Calculated properties

When SrAg2Si2 in I4/mmm (r2SCAN structure) is calculated with PBEsol + Boltzmann transport with a constant mean free path (remark: the same calculation in r2SCAN missed its lab check; a component's sign depends on the scattering that is assumed), the initial slope dρ_H/dB of the ordinary Hall resistivity for B ∥ a at 295 K (negative if electron-like) is -0.756 ×10⁻¹⁰ m³/C, the low-field ordinary Hall coeff. (295 K, B ∥ c, n-type negative) is 0.001 ×10⁻¹⁰ m³/C and the ordinary Hall coefficient R0 in the weak-field limit at 295 K, averaged over directions (negative for electron-like carriers) is -0.504 ×10⁻¹⁰ m³/C.
We ran r2SCAN + Boltzmann transport with a constant mean free path on Mg3Au intermetallic in No. 194 (r2SCAN structure) (remark: this method missed its lab check) and found that its initial slope dρ_H/dB of the ordinary Hall resistivity for B ∥ a at 295 K (negative if electron-like) is 3.18 ×10⁻¹⁰ m³/C, its low-field ordinary Hall coeff. (295 K, B ∥ c, n-type negative) is 1.48 ×10⁻¹⁰ m³/C and its ordinary Hall coefficient R0 in the weak-field limit at 295 K, averaged over directions (negative for electron-like carriers) is 2.61 ×10⁻¹⁰ m³/C.
We ran LAK + Boltzmann transport with a constant mean free path on NiAs-type IrSb (r2SCAN structure) (remark: the same calculation in r2SCAN missed its lab check; the lattice has imaginary phonons at 295 K in one or more functionals; a component's sign depends on the scattering that is assumed) and found that its initial slope dρ_H/dB of the ordinary Hall resistivity for B ∥ a at 295 K (negative if electron-like) is -0.256 ×10⁻¹⁰ m³/C, its low-field ordinary Hall coeff. (295 K, B ∥ c, n-type negative) is 1.10 ×10⁻¹⁰ m³/C and its ordinary Hall coefficient R0 in the weak-field limit at 295 K, averaged over directions (negative for electron-like carriers) is 0.197 ×10⁻¹⁰ m³/C.
We ran LAK + Boltzmann transport with a constant mean free path on hcp Pb (r2SCAN structure) (remark: the same calculation in r2SCAN missed its lab check; a component's sign depends on the scattering that is assumed) and found that its initial slope dρ_H/dB of the ordinary Hall resistivity for B ∥ a at 295 K (negative if electron-like) is 0.177 ×10⁻¹⁰ m³/C, its low-field ordinary Hall coeff. (295 K, B ∥ c, n-type negative) is 0.870 ×10⁻¹⁰ m³/C and its ordinary Hall coefficient R0 in the weak-field limit at 295 K, averaged over directions (negative for electron-like carriers) is 0.408 ×10⁻¹⁰ m³/C.
When Ti5CuSb3 (titanium copper antimonide) in No. 193 (r2SCAN structure) is calculated with r2SCAN with spin–orbit coupling + Boltzmann transport with a constant mean free path (remark: the same calculation in r2SCAN missed its lab check; so anisotropic that a polycrystal's value can lie far from the mean), the initial slope dρ_H/dB of the ordinary Hall resistivity for B ∥ a at 295 K (negative if electron-like) is 6.04 ×10⁻¹⁰ m³/C, the low-field ordinary Hall coeff. (295 K, B ∥ c, n-type negative) is -14.0 ×10⁻¹⁰ m³/C and the ordinary Hall coefficient R0 in the weak-field limit at 295 K, averaged over directions (negative for electron-like carriers) is -0.629 ×10⁻¹⁰ m³/C.
We ran LAK + Boltzmann transport with a constant mean free path on Zr6CuBi2 intermetallic in No. 189 (r2SCAN structure) (remark: the same calculation in r2SCAN missed its lab check; so anisotropic that a polycrystal's value can lie far from the mean) and found that its initial slope dρ_H/dB of the ordinary Hall resistivity for B ∥ a at 295 K (negative if electron-like) is 1.20 ×10⁻¹⁰ m³/C, its low-field ordinary Hall coeff. (295 K, B ∥ c, n-type negative) is 34.1 ×10⁻¹⁰ m³/C and its ordinary Hall coefficient R0 in the weak-field limit at 295 K, averaged over directions (negative for electron-like carriers) is 12.2 ×10⁻¹⁰ m³/C.
When Ba5Ga5Pb intermetallic in No. 187 (r2SCAN structure) is calculated with r2SCAN with spin–orbit coupling + Boltzmann transport with a constant relaxation time (remark: the same calculation in r2SCAN missed its lab check on Hall coefficients for a constant mean free path; may not be converged), the initial slope dρ_H/dB of the ordinary Hall resistivity for B ∥ a at 295 K (negative if electron-like) is 8.71 ×10⁻¹⁰ m³/C, the low-field ordinary Hall coeff. (295 K, B ∥ c, n-type negative) is -10.6 ×10⁻¹⁰ m³/C and the ordinary Hall coefficient R0 in the weak-field limit at 295 K, averaged over directions (negative for electron-like carriers) is 2.26 ×10⁻¹⁰ m³/C.
We ran HSE06 + Boltzmann transport with a constant mean free path on LuNi2 Laves phase in Fd-3m (r2SCAN structure) (remark: the same calculation in r2SCAN missed its lab check) and found that its ordinary Hall coefficient for ωcτ ≪ 1 at 295 K (RH < 0 for electrons) is 0.960 ×10⁻¹⁰ m³/C.
We ran HSE06 + Boltzmann transport with a constant relaxation time on YOsB2 (yttrium osmium boride) in No. 62 (r2SCAN structure, axes b < a < c) (remark: the same calculation in r2SCAN missed its lab check on Hall coefficients for a constant mean free path; a component's sign depends on the scattering that is assumed) and found that its initial slope dρ_H/dB of the ordinary Hall resistivity for B ∥ a at 295 K (negative if electron-like) is -42.8 ×10⁻¹⁰ m³/C, its low-field Hall coefficient R0 for H ∥ b at T = 295 K is 4.95 ×10⁻¹⁰ m³/C, its low-field ordinary Hall coeff. (295 K, B ∥ c, n-type negative) is 2.13 ×10⁻¹⁰ m³/C and its ordinary Hall coefficient R0 in the weak-field limit at 295 K, averaged over directions (negative for electron-like carriers) is -11.9 ×10⁻¹⁰ m³/C.
When CsCu4S3 (cesium copper sulfide) in No. 123 (r2SCAN structure) is calculated with LAK + Boltzmann transport with a constant mean free path (remark: the same calculation in r2SCAN missed its lab check; so anisotropic that a polycrystal's value can lie far from the mean), the initial slope dρ_H/dB of the ordinary Hall resistivity for B ∥ a at 295 K (negative if electron-like) is 4.22 ×10⁻¹⁰ m³/C, the low-field ordinary Hall coeff. (295 K, B ∥ c, n-type negative) is 7.95 ×10⁻¹⁰ m³/C and the ordinary Hall coefficient R0 in the weak-field limit at 295 K, averaged over directions (negative for electron-like carriers) is 5.46 ×10⁻¹⁰ m³/C.
We ran LAK + Boltzmann transport with a constant mean free path on BaIr2In9 intermetallic in No. 191 (r2SCAN structure) (remark: the same calculation in r2SCAN missed its lab check) and found that its initial slope dρ_H/dB of the ordinary Hall resistivity for B ∥ a at 295 K (negative if electron-like) is 15.5 ×10⁻¹⁰ m³/C, its low-field ordinary Hall coeff. (295 K, B ∥ c, n-type negative) is 6.43 ×10⁻¹⁰ m³/C and its ordinary Hall coefficient R0 in the weak-field limit at 295 K, averaged over directions (negative for electron-like carriers) is 12.5 ×10⁻¹⁰ m³/C.
We ran HSE06 + Boltzmann transport with a constant relaxation time on YHg intermetallic in No. 221 (r2SCAN structure) (remark: the same calculation in r2SCAN missed its lab check on Hall coefficients for a constant mean free path; the mean Hall coefficient's sign depends on the scattering that is assumed) and found that its ordinary Hall coefficient for ωcτ ≪ 1 at 295 K (RH < 0 for electrons) is -0.112 ×10⁻¹⁰ m³/C.
We ran PBEsol + Boltzmann transport with a constant relaxation time on YCo2B2 (yttrium cobalt boride) in No. 139 (r2SCAN structure) (remark: the same calculation in r2SCAN missed its lab check on Hall coefficients for a constant mean free path) and found that its initial slope dρ_H/dB of the ordinary Hall resistivity for B ∥ a at 295 K (negative if electron-like) is 1.95 ×10⁻¹⁰ m³/C, its low-field ordinary Hall coeff. (295 K, B ∥ c, n-type negative) is 2.85 ×10⁻¹⁰ m³/C and its ordinary Hall coefficient R0 in the weak-field limit at 295 K, averaged over directions (negative for electron-like carriers) is 2.25 ×10⁻¹⁰ m³/C.
We ran LAK + Boltzmann transport with a constant relaxation time on Ni3Sn-type Al3La in No. 194 (r2SCAN structure) (remark: the same calculation in r2SCAN missed its lab check on Hall coefficients for a constant mean free path; the mean Hall coefficient's sign depends on the scattering that is assumed; so anisotropic that a polycrystal's value can lie far from the mean) and found that its initial slope dρ_H/dB of the ordinary Hall resistivity for B ∥ a at 295 K (negative if electron-like) is 5.06 ×10⁻¹⁰ m³/C, its low-field ordinary Hall coeff. (295 K, B ∥ c, n-type negative) is 3.26 ×10⁻¹⁰ m³/C and its ordinary Hall coefficient R0 in the weak-field limit at 295 K, averaged over directions (negative for electron-like carriers) is 4.46 ×10⁻¹⁰ m³/C.
We ran HSE06 + Boltzmann transport with a constant relaxation time on NaCu4S4 (sodium copper sulfide) in No. 164 (r2SCAN structure) (remark: the same calculation in r2SCAN missed its lab check on Hall coefficients for a constant mean free path; so anisotropic that a polycrystal's value can lie far from the mean; numerically unsure, as it hardly conducts in one direction) and found that its initial slope dρ_H/dB of the ordinary Hall resistivity for B ∥ a at 295 K (negative if electron-like) is 13.8 ×10⁻¹⁰ m³/C, its low-field ordinary Hall coeff. (295 K, B ∥ c, n-type negative) is 9.97 ×10⁻¹⁰ m³/C and its ordinary Hall coefficient R0 in the weak-field limit at 295 K, averaged over directions (negative for electron-like carriers) is 12.5 ×10⁻¹⁰ m³/C.
When ZrBe2 intermetallic in No. 191 (r2SCAN structure) is calculated with r2SCAN + Boltzmann transport with a constant mean free path (remark: this method missed its lab check; the lattice has imaginary phonons at 295 K in one or more functionals), the initial slope dρ_H/dB of the ordinary Hall resistivity for B ∥ a at 295 K (negative if electron-like) is 0.485 ×10⁻¹⁰ m³/C, the low-field ordinary Hall coeff. (295 K, B ∥ c, n-type negative) is 3.35 ×10⁻¹⁰ m³/C and the ordinary Hall coefficient R0 in the weak-field limit at 295 K, averaged over directions (negative for electron-like carriers) is 1.44 ×10⁻¹⁰ m³/C.